[r2SCAN] BaHf(PO4)2 (space group C2/m): density = 4.70 g/cm^3, E_hull (compound itself excluded from the hull) = -15 meV/atom, atomization energy per atom = 6.26 eV per atom